Computed values

TiWCN (112̄0) (space group P3m1), 5.7 Å film
functional: LDA
mean nearest-neighbor separation: 2.021 Å
film thickness (nucleus to nucleus): 4.159 Å
closest atom–atom distance: 1.927 Å

GeSi₄C (112̄0) (space group P3m1), 5.5 Å film
functional: PBEsol
mean nearest-neighbor separation: 2.109 Å
film thickness (nucleus to nucleus): 4.577 Å
closest atom–atom distance: 1.551 Å

Al3In (space group I4/mmm), (100) surface, 10.5 Å film
functional: PBE
mean nearest-neighbor separation: 2.967 Å
film thickness (nucleus to nucleus): 9.261 Å
closest atom–atom distance: 2.902 Å

BaCO₃ (001) (space group Pnma), 8.9 Å film
functional: LDA
mean nearest-neighbor separation: 1.552 Å
film thickness (nucleus to nucleus): 7.231 Å
closest atom–atom distance: 1.273 Å

MoN, slab model of the (112̄0) surface, about 7 Å thick, with V for the outermost Mo
functional: PBE
mean nearest-neighbor separation: 2.080 Å
distance between the outermost atomic planes: 5.469 Å
nearest-neighbour separation between a substitutional atom and the host film: 1.987 Å

AuCu2Sn (space group Cmcm), (001) surface, 6.6 Å film
functional: PBEsol
mean nearest-neighbor separation: 2.678 Å
film thickness (nucleus to nucleus): 4.833 Å
closest atom–atom distance: 2.634 Å

NbMo, slab model of the (100) surface, about 8 Å thick, with W for the outermost Mo
functional: PBE
mean nearest-neighbor separation: 2.682 Å
distance between the outermost atomic planes: 6.343 Å
nearest-neighbour separation between a substitutional atom and the host film: 2.621 Å

Sn₂F₃I (110) (space group Cmcm), 12.2 Å film
functional: PBEsol
mean nearest-neighbor separation: 2.348 Å
film thickness (nucleus to nucleus): 11.19 Å
closest atom–atom distance: 2.131 Å

RuNiGaAl (110) (space group P4mm), 6.3 Å film
functional: PBEsol
mean nearest-neighbor separation: 2.493 Å
film thickness (nucleus to nucleus): 4.479 Å
closest atom–atom distance: 2.408 Å

1T-TaS₂, freestanding sheet, 2 layers
functional: PBE+D3(BJ)
mean nearest-neighbor separation: 2.469 Å
distance between the outermost atomic planes: 8.901 Å
average interlayer distance d: 5.806 Å

In4GaAs5 (space group R3m), (11-20) surface, 6.4 Å film
functional: PBEsol
mean nearest-neighbor separation: 2.575 Å
film thickness (nucleus to nucleus): 4.848 Å
closest atom–atom distance: 2.425 Å

FePtGeSi (100) (space group P2₁), 4.7 Å film
functional: PBE
remark: doubtful
mean nearest-neighbor separation: 2.317 Å
film thickness (nucleus to nucleus): 3.302 Å
closest atom–atom distance: 2.265 Å